DFT results

Task: estimate the LAK on r2SCAN geometries result for an In atom (bonded to 5 O; 3.17 Å from the defect) at interstitial H (charge +1; as a hydroxyl; nearest metals Zn at 2.3 Å, Zn at 2.4 Å, Zn at 2.5 Å, Zn at 2.6 Å and Zn at 3.1 Å) in indium zinc oxide (amorphous, 1 In per 5 Zn) (remark: such values missed their lab check, which had only other elements; a learned potential made the glass).
Answer: ¹¹⁵In NQCC (C_Q) -170 MHz

Task: estimate the ωB97X-D3(BJ) result for the gas-phase reaction Ga(C2H5)2I + HI → Ga(C2H5)I2 + C2H6.
Answer: entropy change of the reaction at 298 K and 1 bar 10.3 J/(mol K) and ZPE correction to ΔH_rxn 13.7 kJ/mol

Q: What does r2SCAN+rVV10 give for the reaction Si-OH + CH3OH → Si-OCH3 + H2O of one molecule with one Si-OH bond in amorphous SiO2 (OH/Si = 1/6, modeled as Si36O75H6) (one 1.61 Å bond chosen for a low-energy saddle point, first coordination shell 4 O around the attacked Si and 1 H + 1 Si around the leaving O, whose bond angle is 121°) (remark: the glass is a bond-switching model; includes a lasting rearrangement of the glass)?
A: The zero-point shift in the energy of the molecular precursor state at the bond (free gas and empty glass as reference) is 0.04 eV and the ZPE correction to the reaction energy (relative to the free gas and the empty glass, by-product removed to the gas phase) is -0.03 eV.

Task: estimate the HSE06 hybrid DFT result for a nearest-neighbor Au_Si–Na_i pair in Si (charge +1, spin 1/2, about Cs symmetry, nucleus: Na with 9 Si at 2.52 to 2.84 Å and 1 Au at 2.68 Å, part of the defect, 4.47 Å from the atom with the most spin) (remark: the ground state is unsure; the isotropic part lacks core polarization).
Answer: principal ²³Na hyperfine coupling constant (smallest in magnitude) 0.79 MHz, principal ²³Na hyperfine coupling constant (intermediate in magnitude) 1.00 MHz and principal ²³Na hyperfine coupling constant (largest in magnitude) 2.67 MHz

Q: What does RPBE give for the point defect Ru_Ta in rock-salt TaC (Fm-3m) (remark: not checked against measurements)?
A: The Ω_rel is -1.6 Å3, the slope of the defect formation energy versus biaxial strain in the (001) plane (tensile positive) is 50 meV/% and the strain derivative of the defect formation energy under uniaxial tension along [100] is 21 meV/%.

Q: What does r2SCAN meta-GGA give for an In atom (bonded to 5 O; to 6 O without the defect; 2.61 Å from the defect) at an O vacancy holding one H (charge +1; as H on metal; the missing O was bonded to 4 In; nearest metals In at 1.9 Å, In at 2.1 Å, In at 2.4 Å, In at 2.6 Å and In at 3.3 Å) in indium zinc oxide (amorphous, 2 In per 1 Zn) (remark: not checked against measurements; a learned potential made the glass; without the cell's charged background, about 0.2 eV higher per unit of positive charge; with the core hole its sign may differ)?
A: The In 1s binding energy shift in the initial-state approximation, relative to the In mean in the pristine film is -0.40 eV and the change in the atom's initial-state In 1s binding energy on introducing the defect is 0.04 eV.

Task: estimate the transition-state theory on RPBE//r2SCAN+rVV10 result for the reaction Si2H6(g) → SiH3* + SiH3* (dissociative adsorption; SiH3 goes to the Ge atom and SiH3 to the Sn atom) at neighbouring atoms of two dimers in one row (bare Ge and bare Sn) on otherwise H-covered Ge(001)-2×1 (2.56 nm² cell) (remark: r2SCAN+rVV10 missed its lab check on barriers; a lower path may exist).
Answer: log₁₀ of the rate of crossing the barrier from the gas, per free site, in s⁻¹, at p = 1 Torr and T = 300 °C -8.1, log₁₀ of the rate of crossing the barrier from the gas, per free site, in s⁻¹, at p = 1 Torr and T = 400 °C -6.7 and log₁₀ of the rate of crossing the barrier from the gas, per free site, in s⁻¹, at p = 1 Torr and T = 500 °C -5.7

Q: What does r2SCAN meta-GGA give for chlorine diffusion along the Σ11 (113)[1-10] symmetric tilt grain boundary in face-centered cubic copper (remark: this method missed its lab check)?
A: The relative stability of substitutional Cl (energy above the lowest-energy Cl state there) is 0.00 eV, the excess energy of the Cl_Cu–V_Cu defect complex over the most favorable Cl state there is 0.15 eV and the E(Cl interstitial or interstitialcy) − E(most stable Cl state there) is 1.37 eV.

Q: What does HSE06 on r2SCAN geometries give for the recoil ejection of Ge from the surface of initially clean asymmetric-dimer Ge(100)-p(2×2) with O added to a coverage of 0.8 × 10¹⁴ atoms/cm² (Ge pushed directly away from the surface along its normal, 2 Ge-Ge and 1 Ge-O bonds holding it, 0.07 Å beneath the uppermost atom, 1.28 nm² cell at 0 K) (remark: the same calculation in r2SCAN missed its lab check on differences between elements' cohesive energies)?
A: The rigid dissociation energy for loss of neutral Ge (no atoms relaxed) is 5.91 eV.

Task: estimate the r2SCAN meta-GGA result for a Zn atom (bonded to 4 O; 3.91 Å from the defect) at interstitial H (charge -1; as H on metal; nearest metals Zn at 1.7 Å, Zn at 1.8 Å, Zn at 1.9 Å, Zn at 2.4 Å and Ga at 3.1 Å) in amorphous In-Ga-Zn oxide (In:Ga:Zn = 1:3:6) (remark: such values missed their lab check; a learned potential made the glass; usually not the lowest form at this charge; includes a lasting rearrangement of the glass).
Answer: electric quadrupole interaction constant C_Q(⁶⁷Zn) -17.2 MHz and quadrupolar asymmetry parameter η_Q 0.78

Task: estimate the HSE06 hybrid DFT result for a nearest-neighbor Te_P–V_Ga pair in GaP (charge +1, spin 3/2, about C3v symmetry, nucleus: P with 4 Ga at 2.35 to 2.38 Å, 6.68 Å from the atom with the most spin, mean of 3 alike) (remark: the ground state is unsure; the isotropic part lacks core polarization).
Answer: isotropic hfcc a(³¹P) 4.81 MHz and ³¹P anisotropic hyperfine coupling constant b (A∥ = a + 2b) 1.57 MHz

Q: What does r2SCAN meta-GGA give for Sn-for-Al substitution at the Σ5 (310)[001] symmetric tilt grain boundary in RhAl of CsCl type (solute at its minimum-energy site, area per solute 0.84 nm²)?
A: The distance between the tin solute and its closest rhodium neighbor is 2.75 Å, the distance between the tin solute and its closest aluminum neighbor is 3.03 Å and the Voronoi atomic volume of segregated Sn is 16.5 Å3.

Q: What does r2SCAN meta-GGA give for a nearest-neighbor N_O–Ti_Zr pair in monoclinic ZrO2 (P2_1/c) (ground-state structure at each charge state q) (remark: not checked against measurements)?
A: The (+3/+2) charge transition level above the VBM is 1.01 eV, the pressure coefficient of ε(+3/+2) − E_V is -9 meV/GPa and the rate of change with pressure of E_C − E_T for the (+3/+2) level is 10 meV/GPa.

Task: estimate the transition-state theory on rev-vdW-DF2//r2SCAN+rVV10 result for the reaction O-H* + BCl3 → O-BCl2* + HCl (first ligand exchange) on hydroxylated m-HfO2(-111) (2.3 terminal OH nm⁻², 2.3 bridging OH nm⁻²) (cell area 1.31 nm²) (remark: r2SCAN+rVV10 missed its lab check on barriers; a higher saddle may lie on the way; other bonds change too; the products lie above the transition state; the saddle may be that of another motion).
Answer: log10 surface reaction rate constant (s⁻¹, from the adsorbed state, 100 °C) 5.3, log10 surface reaction rate constant (s⁻¹, from the adsorbed state, 200 °C) 7.2, log10 surface reaction rate constant (s⁻¹, from the adsorbed state, 300 °C) 8.5 and log10 surface reaction rate constant (s⁻¹, from the adsorbed state, 400 °C) 9.4

Task: estimate the r2SCAN+rVV10 result for a polar Pca2_1 HfO2(001) slab between the C faces of two TaC(111) electrodes shorted together (8 cation planes thick, rock-salt TaC strained to fit the film, single domain, polarization counted from cubic fluorite) (remark: the same calculation in HSE06 missed its lab check; an electrode reconstructed; an interface reacted).
Answer: Φ_p (P pointing toward the interface) 1.62 eV

Q: What does r2SCAN-D4//ωB97X-D3(BJ) give for the pre-reaction complex of the gas-phase protolysis BCl2NH2 + NH3 → BCl(NH2)2 + HCl (singlet spin state) (remark: not checked against measurements)?
A: The enthalpy minus the summed enthalpies of the isolated reactants, all at 298 K is -34.5 kJ/mol.